One F atom captured by the Al monovacancy in Ni2Al3 in P-3m1 (lowest of the inequivalent Al sites, F coordinated by 2 Al, one Ni atom relocated from its own site to an Al site, vacancy formation included, F from F2 gas, removed Al referenced to the pure element) was studied in PBEsol on rescaled r²SCAN geometries (remark: not checked against measurements), where its solution energy (without zero-point energy) equals -0.08 eV and its solution energy (with zero-point energy from r2SCAN) equals -0.06 eV.
Y on Al's site in RhAl in Pm-3m was studied in RPBE on r²SCAN geometries (remark: not checked against measurements), where its solution energy (against bulk Y and bulk Al) equals 1.47 eV.
Within optB86b-vdW on r²SCAN geometries, Be on Si's site in NiSi2 in Fm-3m (rich limits set by the pure elements or spontaneous vacancies, ignoring other compounds) (remark: not checked against measurements) is found to have a solution energy (Ni-rich, Be from bulk Be) of -1.01 eV and a solution energy (Si-rich, Be from bulk Be) of -0.52 eV.
Pt_i in amorphous Ta75Si25 (initial guess: largest voids, structure relaxed, mean across sites) was studied in DFT (r2SCAN) (remark: not checked against measurements; a learned potential made the glass), where its solution energy (against bulk Pt) equals -0.07 eV.
An interstitial sodium atom in iridium oxide in P42/mnm was studied in PBEsol on r²SCAN geometries (remark: not checked against measurements), where its solution energy (against bulk Na) equals 1.53 eV.
Beryllium incorporated on the carbon sublattice in ditungsten carbide in P-31m (lowest-energy inequivalent site, rich limits bounded by the elemental phases or spontaneous vacancy formation, competing compounds not considered) was studied in DFT (r2SCAN) (remark: not checked against measurements), where its solution energy (W-rich, Be from bulk Be) equals 1.53 eV and its solution energy (C-rich, Be from bulk Be) equals 1.61 eV.
Within DFT (r2SCAN), an interstitial bromine atom in trimolybdenum silicide in Pm-3n (lowest-energy configuration, first shell of Br: 1 Si + 3 Mo, host Si no longer on lattice sites, Br chemical potential from Br2 gas) (remark: not checked against measurements; the small cell strains the interstitial, raising its energy) is found to have a solution energy (without zero-point energy) of 10.08 eV and a solution energy (with zero-point energy) of 10.12 eV.
Within PBEsol on r²SCAN geometries, nickel incorporated on the carbon sublattice in niobium monocarbide in Fm-3m (remark: not checked against measurements; the ideal crystal is unstable in this method) is found to have a solution energy (against bulk Ni and diamond) of 1.77 eV.
Within DFT (r2SCAN), iridium incorporated on the tungsten sublattice in tungsten disilicide in I4/mmm (chemical-potential range limited by precipitation of the pure elements or by vacancies forming spontaneously, without other compounds as competing phases) (remark: not checked against measurements; may not be converged with the cell's size) is found to have a solution energy (W-rich, Ir from bulk Ir) of 1.20 eV and a solution energy (Si-rich, Ir from bulk Ir) of 0.26 eV.
Within optB86b-vdW on r²SCAN geometries, an interstitial zinc atom in titanium diboride in P6/mmm (remark: not checked against measurements; may not be converged with the cell's size; it pushes an atom of B off its site) is found to have a solution energy (against bulk Zn) of 8.76 eV.
Zirconium incorporated on the silicon sublattice in palladium silicide in P-62m (most stable of the symmetry-inequivalent sites) was studied in RPBE on r²SCAN geometries (remark: not checked against measurements), where its solution energy (against bulk Zr and bulk Si) equals 0.43 eV.
Nickel incorporated on the hafnium sublattice in hafnium diboride in P6/mmm was studied in optB86b-vdW on r²SCAN geometries (remark: not checked against measurements; may not be converged with the cell's size), where its solution energy (against bulk Ni and bulk Hf) equals 4.36 eV.
Within RPBE on r²SCAN geometries, gold incorporated on the osmium sublattice in OsAl in Pm-3m (remark: not checked against measurements) is found to have a solution energy (against bulk Au and bulk Os) of -0.18 eV.
an interstitial Rh atom in amorphous SiOC with 9% C and no H (q = +3, midgap Fermi level, mean over the most stable site in each supercell) was studied in r²SCAN+rVV10 on r²SCAN geometries (remark: not checked against measurements; the glass is a bond-switching model), where its solution energy (against bulk Rh) equals 8.79 eV and its solution energy (against a free Rh atom) equals 3.00 eV.
Osmium incorporated on the carbon sublattice in Ta2AlC in P63/mmc was studied in optB86b-vdW on r²SCAN geometries (remark: not checked against measurements; the whole cell distorts, so it may depend on the cell's size), where its solution energy (against bulk Os and diamond) equals 5.88 eV.
Within optB86b-vdW on r²SCAN geometries, an interstitial antimony atom in niobium nitride in P-6m2 (remark: not checked against measurements; it pushes an atom of N off its site) is found to have a solution energy (against bulk Sb) of 13.23 eV.